We ran SCAN on Hf2Te2SeS7 (space group P1) (remark: doubtful: it includes the strain energy of another functional's geometry) and found that its excess enthalpy over a mechanical mixture of C2/m HfTeSe4 and C2/m HfTeS4 is -5.882 meV atom⁻¹.